{"compound": "reaction HI* → H* + I* on Ru(0001) precovered with 1.3 PhEt per nm²", "system": "1.59 nm² cell, PhEt: ethylbenzene", "method": "optB88-vdW//rev-vdW-DF2", "remark": "the same calculation in rev-vdW-DF2 missed its lab check on clean surfaces' barriers; the clean surface's value is doubtful; the clean surface's cell may differ in width", "transition-state destabilization relative to the clean surface, both energies referenced to the gas (positive = less stable) [eV]": 0.20}
{"compound": "reaction TiI4* → TiI3* + I* on Al-terminated γ-TiAl(110) precovered with 8.8 H per nm²", "system": "slab cell with a surface area of 1.37 nm²", "method": "RPBE//rev-vdW-DF2", "remark": "it binds differently on the clean surface; DFT didn't follow the whole path; the clean surface's value is doubtful", "transition-state destabilization relative to the clean surface, both energies referenced to the gas (positive = less stable) [eV]": -1.45}
{"compound": "transfer of one hydrogen atom from HCOOH* to the surface, leaving COOH*, on Ir(111) initially covered with 1.9 Cp rings/nm²", "system": "slab cell with a surface area of 1.61 nm²", "method": "optB88-vdW//rev-vdW-DF2", "remark": "the same calculation in rev-vdW-DF2 missed its lab check on clean surfaces' barriers; the layer has a lower arrangement that the search missed; the clean surface's cell may differ in width", "transition-state destabilization relative to the clean surface, both energies referenced to the gas (positive = less stable) [eV]": -0.07}
{"compound": "reaction SiH3N(CH3)2* → N(CH3)2* + SiH3* on Si-terminated C54-TiSi2(111) precovered with 10.3 Cl per nm²", "system": "slab cell with a surface area of 1.36 nm²", "method": "rev-vdW-DF2", "remark": "this method missed its lab check on clean surfaces' barriers; the layer has a lower arrangement that the search missed; the barrier may be too high, as the path starts above the reactants' lowest state; the surface itself rearranges; counts from the reactant's rearranged layer; the top may be too high, as its layer is in a higher form than the reactant's; may include a further rebuilding of the surface; DFT didn't follow the whole path; it binds differently on the clean surface; the clean surface's value is doubtful", "transition-state destabilization relative to the clean surface, both energies referenced to the gas (positive = less stable) [eV]": 2.90}
{"compound": "the reaction SiH3Cl* → SiH2Cl* + H* on Si-terminated tetragonal MoSi2(112) precovered with 6.5 Br per nm²", "system": "1.24 nm² cell", "method": "RPBE//rev-vdW-DF2", "remark": "the layer has a lower arrangement that the search missed; the barrier may be too high, as the path starts above the reactants' lowest state; the surface itself rearranges; the layer rearranges into a higher form than its reference, and a lower one may exist; it binds differently on the clean surface", "transition-state destabilization relative to the clean surface, both energies referenced to the gas (positive = less stable) [eV]": 1.50}
{"compound": "reaction Si2Cl6* → 2 SiCl3* on Ni-terminated δ-Ni2Si(100) (axes b < a < c) precovered with 1.9 PF3 per nm²", "system": "slab cell with a surface area of 1.05 nm²", "method": "RPBE//rev-vdW-DF2", "remark": "close to its periodic image, so may depend on the cell's size; only an estimate, as no saddle converged; the clean surface's value is doubtful", "transition-state destabilization relative to the clean surface, both energies referenced to the gas (positive = less stable) [eV]": 1.33}
{"compound": "reaction Cu(hfac)(cod)* → Cu(cyclo[CCH2CH2CHCHCH2CH2CH])(hfac)* + H* on Al-terminated θ-CuAl2(001) precovered with 13.7 H per nm²", "system": "1.83 nm² cell, cod: 1,5-cyclooctadiene, hfac: hexafluoroacetylacetonate", "method": "optB88-vdW//rev-vdW-DF2", "remark": "the same calculation in rev-vdW-DF2 missed its lab check on clean surfaces' barriers; the barrier may be too high, as the path starts above the reactants' lowest state; the surface itself rearranges; the layer rearranges into a higher form than its reference, and a lower one may exist; may include a further rebuilding of the surface; a lower path, on which other bonds change too, may exist; it binds differently on the clean surface", "transition-state destabilization relative to the clean surface, both energies referenced to the gas (positive = less stable) [eV]": 1.20}
{"compound": "transfer of one hydrogen atom from CH3OH* to the surface, leaving CH2OH*, on Rh(211) initially covered with 1.7 Cp rings/nm²", "system": "slab cell with a surface area of 1.78 nm²", "method": "rev-vdW-DF2", "remark": "this method missed its lab check on clean surfaces' barriers; the search may have missed a lower arrangement of the layer; the clean surface's cell may differ in width", "transition-state destabilization relative to the clean surface, both energies referenced to the gas (positive = less stable) [eV]": 0.17}